Relaxed structures from a DFT study of interstitial N at the C core of the Lomer edge dislocation in SiC (F-43m)

They can include metastable forms and reference structures, such as a clean host or a free molecule. Learned potentials proposed many of the starting structures, and made any amorphous part.

The defect in the dipole's cell (C280NSi280, charge -1), relaxed in r2SCAN:
561
Lattice="15.3561 -15.482 -1.5404 15.3562 15.482 1.5401 0 0 12.3218" pbc="T T T"
Si 15.317 -13.82 -0.001
C 13.918 -12.655 -0.001
C 16.972 -12.724 0
Si 15.748 -9.398 0.001
Si 18.83 -9.44 0
Si 12.736 -9.325 0
Si 9.728 -9.214 0
C 20.434 -8.352 -0.001
C 14.275 -8.268 0.001
C 17.313 -8.305 0.001
C 8.189 -8.198 0.001
C 11.27 -8.211 0.001
Si 6.652 -5.165 0.001
Si 9.726 -5.165 0.001
Si 12.733 -5.074 0.001
Si 15.728 -4.989 0.003
Si 18.817 -4.953 0.007
Si 21.981 -4.867 -0.019
Si 25.149 -4.902 0
C 8.189 -4.178 0
C 5.183 -4.06 0
C 11.195 -4.06 0.001
C 14.158 -3.907 0.001
C 17.204 -3.859 0.002
C 20.325 -3.799 0.003
C 26.783 -3.805 -0.004
C 23.598 -3.719 -0.017
Si 7.038 -1.041 0
Si 9.335 -1.041 0
Si 4.183 -0.677 0
Si 12.188 -0.675 0
Si 1.136 -0.582 -0.001
Si 15.229 -0.575 0.002
Si 18.312 -0.492 0.009
Si 28.747 -0.517 -0.004
Si 25.544 -0.388 -0.02
Si 21.39 -0.267 0.049
C 15.071 -14.907 1.539
Si 14.074 -11.568 1.539
Si 17.125 -11.631 1.54
C 18.762 -10.56 1.54
C 15.665 -10.491 1.541
C 12.675 -10.38 1.54
Si 8.189 -7.187 1.541
Si 11.272 -7.191 1.541
Si 14.286 -7.199 1.542
Si 17.324 -7.194 1.543
Si 20.438 -7.197 1.538
Si 23.547 -7.204 1.536
C 6.643 -6.178 1.541
C 9.735 -6.178 1.541
C 12.776 -6.121 1.541
C 15.785 -6.084 1.543
C 18.862 -6.079 1.546
C 21.993 -6.028 1.532
Si 8.188 -3.176 1.54
Si 5.253 -3.018 1.54
Si 11.123 -3.018 1.541
Si 14.038 -2.821 1.541
Si 17.092 -2.755 1.541
Si 20.25 -2.66 1.535
Si 26.84 -2.673 1.531
Si 23.546 -2.525 1.503
C 6.773 -2.05 1.541
C 9.603 -2.05 1.54
C 3.934 -1.759 1.54
C 12.441 -1.758 1.54
C 15.456 -1.666 1.541
C 18.547 -1.603 1.542
C 28.537 -1.614 1.536
C 21.751 -1.464 1.534
C 25.325 -1.487 1.529
Si 6.237 1.437 1.54
Si 10.136 1.436 1.54
Si 3.051 1.599 1.54
Si 13.319 1.602 1.541
Si 16.402 1.674 1.546
Si 27.649 1.752 1.535
Si 22.241 2.089 1.541
Si 24.822 2.067 1.531
C 8.185 2.41 1.54
C 4.783 2.656 1.54
C 11.588 2.657 1.54
C 14.75 2.764 1.543
C 26.38 3.036 1.537
C 20.689 3.058 1.55
C 23.542 3.316 1.54
Si 6.624 5.948 1.539
Si 9.755 5.945 1.539
Si 12.904 6.038 1.541
Si 15.981 6.088 1.543
Si 18.993 6.162 1.543
Si 22.003 6.27 1.542
C 8.191 7.109 1.538
C 11.305 7.123 1.54
C 14.418 7.178 1.541
C 17.455 7.218 1.542
C 20.463 7.273 1.542
Si 19.003 10.407 1.541
Si 12.929 10.523 1.54
Si 16.011 10.489 1.54
C 14.534 11.618 1.538
C 17.577 11.574 1.54
Si 19.398 1.793 1.562
C 17.788 2.855 1.555
Si 15.315 -13.822 3.079
C 13.917 -12.655 3.08
C 16.972 -12.725 3.08
Si 15.748 -9.398 3.081
Si 18.83 -9.44 3.08
Si 12.737 -9.325 3.08
Si 9.729 -9.213 3.081
C 20.434 -8.35 3.079
C 14.276 -8.268 3.081
C 17.313 -8.306 3.083
C 8.19 -8.197 3.081
C 11.271 -8.211 3.081
Si 6.651 -5.164 3.081
Si 9.727 -5.164 3.081
Si 12.735 -5.073 3.081
Si 15.732 -4.988 3.082
Si 18.821 -4.945 3.083
Si 21.967 -4.872 3.073
Si 25.121 -4.878 3.071
C 8.189 -4.178 3.081
C 5.181 -4.06 3.081
C 11.197 -4.06 3.081
C 14.162 -3.906 3.082
C 17.212 -3.858 3.083
C 20.336 -3.787 3.082
C 26.752 -3.793 3.075
C 23.542 -3.685 3.062
Si 7.039 -1.04 3.08
Si 9.338 -1.041 3.081
Si 4.18 -0.677 3.08
Si 12.197 -0.677 3.081
Si 1.128 -0.584 3.079
Si 15.248 -0.58 3.082
Si 18.352 -0.51 3.085
Si 28.734 -0.519 3.077
Si 21.547 -0.367 3.086
Si 25.534 -0.372 3.073
C 5.9 0.377 3.08
C 10.475 0.377 3.08
C 2.802 0.515 3.08
C 13.571 0.517 3.081
C 16.657 0.582 3.083
C 19.749 0.686 3.089
C 27.329 0.668 3.077
C 22.719 1.068 3.082
C 24.358 1.061 3.08
Si 8.186 3.579 3.079
Si 4.909 3.763 3.08
Si 11.465 3.762 3.08
Si 14.604 3.854 3.083
Si 17.646 3.929 3.09
Si 20.605 4.103 3.087
Si 26.475 4.09 3.078
Si 23.543 4.279 3.081
C 6.597 4.784 3.079
C 9.777 4.782 3.079
C 12.969 4.921 3.081
C 16.059 5.001 3.086
C 19.05 5.113 3.085
C 22.015 5.268 3.083
C 25.074 5.264 3.081
Si 11.303 8.272 3.08
Si 14.41 8.288 3.081
Si 17.447 8.285 3.082
Si 20.462 8.293 3.082
C 9.758 9.434 3.08
C 12.873 9.401 3.081
C 15.949 9.398 3.081
C 18.957 9.363 3.081
Si 14.642 12.721 3.078
Si 17.696 12.659 3.08
C 16.274 13.811 3.079
C 15.072 -14.907 4.62
Si 14.075 -11.567 4.62
Si 17.126 -11.631 4.62
C 18.762 -10.559 4.62
C 15.666 -10.491 4.621
C 12.677 -10.379 4.62
Si 8.19 -7.187 4.622
Si 11.273 -7.191 4.621
Si 14.288 -7.198 4.622
Si 17.327 -7.191 4.623
Si 20.437 -7.198 4.619
Si 23.544 -7.205 4.615
C 6.643 -6.178 4.622
C 9.736 -6.178 4.621
C 12.778 -6.12 4.622
C 15.787 -6.082 4.623
C 18.867 -6.073 4.624
C 21.99 -6.033 4.616
Si 8.189 -3.176 4.621
Si 5.253 -3.018 4.621
Si 11.126 -3.017 4.621
Si 14.042 -2.82 4.622
Si 17.099 -2.755 4.625
Si 20.257 -2.665 4.628
Si 26.832 -2.67 4.617
Si 23.542 -2.542 4.616
C 6.773 -2.05 4.621
C 9.604 -2.05 4.621
C 3.933 -1.759 4.62
C 12.444 -1.758 4.621
C 15.463 -1.668 4.623
C 18.558 -1.608 4.627
C 28.533 -1.614 4.618
C 21.77 -1.48 4.632
C 25.319 -1.485 4.617
Si 6.237 1.436 4.62
Si 10.14 1.435 4.62
Si 3.05 1.598 4.62
Si 13.326 1.599 4.622
Si 16.417 1.665 4.625
Si 19.435 1.76 4.632
Si 27.648 1.752 4.619
Si 22.249 2.08 4.626
Si 24.829 2.076 4.622
C 8.185 2.409 4.619
C 4.782 2.656 4.62
C 11.592 2.655 4.62
C 14.759 2.759 4.622
C 17.81 2.838 4.625
C 26.385 3.041 4.62
C 20.699 3.051 4.624
C 23.543 3.316 4.622
Si 6.623 5.949 4.619
Si 9.752 5.946 4.618
Si 12.903 6.039 4.62
Si 15.979 6.091 4.622
Si 18.993 6.165 4.623
Si 22.004 6.272 4.622
C 8.188 7.111 4.617
C 11.302 7.124 4.618
C 14.416 7.18 4.62
C 17.454 7.22 4.622
C 20.463 7.275 4.622
Si 18.999 10.408 4.621
Si 12.913 10.532 4.617
Si 16.002 10.492 4.62
C 14.521 11.62 4.619
C 17.571 11.575 4.62
Si 15.319 -13.82 6.159
C 13.921 -12.653 6.159
C 16.974 -12.724 6.16
Si 15.749 -9.398 6.161
Si 18.831 -9.439 6.16
Si 12.737 -9.325 6.162
Si 9.729 -9.214 6.162
C 20.434 -8.351 6.16
C 14.276 -8.268 6.162
C 17.315 -8.304 6.162
C 8.189 -8.198 6.162
C 11.27 -8.212 6.161
Si 6.652 -5.165 6.162
Si 9.728 -5.164 6.162
Si 12.736 -5.073 6.162
Si 15.735 -4.986 6.164
Si 18.826 -4.943 6.166
Si 21.972 -4.876 6.161
Si 25.128 -4.888 6.153
C 8.189 -4.178 6.161
C 5.181 -4.06 6.161
C 11.197 -4.06 6.162
C 14.164 -3.906 6.163
C 17.216 -3.857 6.166
C 20.343 -3.788 6.171
C 26.756 -3.797 6.156
C 23.555 -3.702 6.154
Si 7.04 -1.04 6.161
Si 9.338 -1.04 6.161
Si 4.181 -0.677 6.16
Si 12.198 -0.677 6.162
Si 1.129 -0.583 6.16
Si 15.252 -0.58 6.165
Si 18.36 -0.51 6.172
Si 28.736 -0.518 6.16
Si 21.551 -0.371 6.186
Si 25.535 -0.373 6.162
C 5.9 0.377 6.16
C 10.476 0.377 6.161
C 2.803 0.515 6.16
C 13.573 0.517 6.162
C 16.661 0.582 6.166
C 19.756 0.683 6.171
C 27.331 0.669 6.16
C 22.721 1.066 6.167
C 24.359 1.061 6.164
Si 8.186 3.579 6.159
Si 4.909 3.763 6.16
Si 11.465 3.762 6.159
Si 14.605 3.853 6.16
Si 17.647 3.929 6.16
Si 20.606 4.101 6.163
Si 26.477 4.092 6.161
Si 23.543 4.281 6.163
C 6.596 4.784 6.159
C 9.777 4.782 6.157
C 12.97 4.919 6.157
C 16.059 5.001 6.157
C 19.051 5.113 6.16
C 22.015 5.269 6.161
C 25.075 5.265 6.161
Si 11.298 8.276 6.155
Si 14.406 8.289 6.159
Si 17.445 8.285 6.161
Si 20.461 8.293 6.162
C 9.746 9.443 6.151
C 12.866 9.405 6.157
C 15.946 9.399 6.16
C 18.956 9.363 6.161
Si 14.638 12.722 6.159
Si 17.693 12.659 6.16
C 16.271 13.811 6.16
C 15.081 -14.905 7.699
Si 14.075 -11.567 7.701
Si 17.126 -11.631 7.7
C 18.763 -10.559 7.701
C 15.666 -10.49 7.701
C 12.676 -10.38 7.702
Si 8.189 -7.188 7.702
Si 11.273 -7.191 7.702
Si 14.288 -7.198 7.702
Si 17.328 -7.191 7.702
Si 20.442 -7.198 7.701
Si 23.553 -7.21 7.694
C 6.644 -6.179 7.701
C 9.736 -6.179 7.701
C 12.777 -6.121 7.702
C 15.787 -6.083 7.703
C 18.868 -6.075 7.703
C 21.997 -6.036 7.7
Si 8.189 -3.176 7.701
Si 5.254 -3.018 7.701
Si 11.125 -3.018 7.702
Si 14.042 -2.82 7.703
Si 17.102 -2.751 7.709
Si 20.267 -2.655 7.722
Si 26.845 -2.676 7.701
Si 23.565 -2.559 7.715
C 6.774 -2.05 7.701
C 9.604 -2.05 7.701
C 3.935 -1.759 7.701
C 12.443 -1.758 7.702
C 15.461 -1.667 7.705
C 18.562 -1.604 7.713
C 28.541 -1.614 7.699
C 21.799 -1.504 7.719
C 25.332 -1.491 7.701
Si 6.238 1.437 7.7
Si 10.136 1.436 7.7
Si 3.053 1.599 7.7
Si 13.32 1.602 7.701
Si 16.407 1.674 7.704
Si 19.407 1.782 7.713
Si 27.653 1.754 7.701
Si 22.241 2.084 7.709
Si 24.83 2.077 7.706
C 8.185 2.409 7.699
C 4.783 2.656 7.7
C 11.588 2.657 7.699
C 14.751 2.764 7.7
C 17.79 2.858 7.691
C 26.387 3.042 7.701
C 20.692 3.058 7.698
C 23.542 3.318 7.7
Si 6.623 5.948 7.698
Si 9.754 5.944 7.696
Si 12.905 6.036 7.695
Si 15.981 6.087 7.699
Si 18.993 6.161 7.702
Si 22.003 6.27 7.702
C 8.189 7.109 7.695
C 11.306 7.119 7.691
C 14.418 7.177 7.697
C 17.455 7.218 7.7
C 20.463 7.273 7.702
Si 19 10.408 7.701
Si 12.915 10.53 7.698
Si 16.004 10.491 7.7
C 14.522 11.62 7.699
C 17.572 11.574 7.701
Si 15.319 -13.819 9.24
C 13.92 -12.654 9.24
C 16.974 -12.724 9.241
Si 15.749 -9.398 9.242
Si 18.831 -9.44 9.241
Si 12.737 -9.325 9.242
Si 9.728 -9.214 9.242
C 20.435 -8.352 9.241
C 14.276 -8.268 9.242
C 17.314 -8.305 9.242
C 8.189 -8.198 9.242
C 11.27 -8.212 9.242
Si 6.653 -5.165 9.242
Si 9.727 -5.165 9.242
Si 12.734 -5.074 9.242
Si 15.732 -4.988 9.243
Si 18.828 -4.948 9.245
Si 25.168 -4.929 9.212
C 8.189 -4.179 9.241
C 5.184 -4.061 9.241
C 11.196 -4.06 9.242
C 14.16 -3.907 9.243
C 17.211 -3.858 9.247
C 23.642 -3.78 9.21
C 26.791 -3.813 9.232
Si 7.039 -1.041 9.241
Si 9.335 -1.041 9.241
Si 4.184 -0.677 9.241
Si 12.189 -0.675 9.242
Si 1.138 -0.582 9.24
Si 15.234 -0.574 9.243
Si 18.347 -0.48 9.244
Si 28.751 -0.516 9.239
Si 25.558 -0.38 9.245
C 5.902 0.378 9.241
C 10.47 0.378 9.241
C 2.808 0.516 9.241
C 13.559 0.521 9.242
C 16.632 0.591 9.244
C 27.344 0.671 9.238
C 19.68 0.756 9.225
C 22.73 1.091 9.237
C 24.372 1.061 9.244
Si 8.186 3.579 9.239
Si 4.91 3.763 9.24
Si 11.463 3.763 9.239
Si 14.6 3.855 9.24
Si 17.643 3.928 9.24
Si 20.603 4.098 9.242
Si 26.475 4.09 9.243
Si 23.541 4.279 9.243
C 6.597 4.785 9.239
C 9.777 4.783 9.238
C 12.967 4.922 9.238
C 16.056 5.001 9.24
C 19.049 5.111 9.242
C 22.012 5.268 9.242
C 25.073 5.264 9.242
Si 11.311 8.262 9.228
Si 14.413 8.284 9.237
Si 17.448 8.283 9.241
Si 20.462 8.291 9.242
C 9.772 9.413 9.218
C 12.878 9.397 9.234
C 15.951 9.397 9.239
C 18.958 9.361 9.241
Si 14.645 12.721 9.24
Si 17.697 12.659 9.241
C 16.276 13.811 9.24
Si 22 -4.878 9.25
C 20.346 -3.792 9.255
Si 21.679 -0.42 9.293
N 22.751 -1.395 10.538
Si 23.845 -2.63 10.731
C 15.078 -14.905 10.781
Si 14.074 -11.567 10.781
Si 17.126 -11.631 10.781
C 18.762 -10.559 10.781
C 15.666 -10.491 10.782
C 12.676 -10.38 10.782
Si 8.189 -7.188 10.782
Si 11.272 -7.191 10.782
Si 14.287 -7.198 10.782
Si 17.326 -7.192 10.783
Si 20.44 -7.2 10.781
Si 23.555 -7.21 10.778
C 6.644 -6.179 10.782
C 9.735 -6.179 10.782
C 12.776 -6.121 10.782
C 15.786 -6.084 10.783
C 18.867 -6.078 10.784
C 21.999 -6.042 10.78
Si 8.188 -3.177 10.782
Si 5.257 -3.019 10.782
Si 11.118 -3.018 10.782
Si 14.023 -2.82 10.783
Si 17.05 -2.746 10.785
Si 20.116 -2.662 10.793
Si 26.938 -2.683 10.772
C 6.774 -2.05 10.782
C 9.6 -2.05 10.782
C 3.941 -1.758 10.781
C 12.431 -1.757 10.782
C 15.429 -1.663 10.784
C 18.473 -1.589 10.792
C 28.591 -1.615 10.778
C 25.487 -1.524 10.767
Si 6.239 1.437 10.781
Si 10.134 1.437 10.781
Si 3.053 1.599 10.781
Si 13.315 1.603 10.781
Si 16.398 1.676 10.782
Si 19.399 1.786 10.768
Si 27.651 1.754 10.779
Si 22.238 2.08 10.777
Si 24.821 2.071 10.784
C 8.185 2.41 10.78
C 4.784 2.657 10.781
C 11.586 2.658 10.781
C 14.745 2.766 10.782
C 17.784 2.856 10.789
C 26.382 3.038 10.784
C 20.689 3.055 10.785
C 23.538 3.316 10.784
Si 6.625 5.948 10.78
Si 9.755 5.945 10.778
Si 12.905 6.037 10.779
Si 15.981 6.087 10.782
Si 18.993 6.161 10.783
Si 22.003 6.269 10.783
C 8.192 7.108 10.778
C 11.306 7.121 10.776
C 14.419 7.177 10.78
C 17.456 7.217 10.782
C 20.462 7.272 10.783
Si 19.004 10.406 10.781
Si 12.935 10.52 10.774
Si 16.013 10.488 10.78
C 14.538 11.617 10.779
C 17.579 11.574 10.781
C 21.32 -1.299 10.852
C 5.901 0.378 12.321
C 10.47 0.379 12.322
C 2.806 0.516 12.321
C 13.56 0.521 12.323
C 16.631 0.592 12.326
C 27.336 0.669 12.317
C 24.34 1.039 12.317
C 22.685 1.071 12.321
Si 8.186 3.579 12.321
Si 4.91 3.763 12.321
Si 11.463 3.763 12.321
Si 14.6 3.855 12.323
Si 17.642 3.93 12.327
Si 20.603 4.099 12.324
Si 26.475 4.091 12.321
Si 23.54 4.28 12.321
C 6.597 4.785 12.321
C 9.777 4.783 12.32
C 12.967 4.922 12.322
C 16.056 5.002 12.325
C 19.048 5.112 12.325
C 22.012 5.268 12.324
C 25.073 5.264 12.323
Si 11.309 8.267 12.319
Si 14.414 8.285 12.321
Si 17.449 8.283 12.322
Si 20.462 8.291 12.323
C 9.768 9.425 12.316
C 12.879 9.399 12.319
C 15.952 9.397 12.321
C 18.959 9.361 12.322
Si 14.676 12.72 12.319
Si 17.708 12.659 12.321
C 16.293 13.813 12.32
C 19.672 0.742 12.361
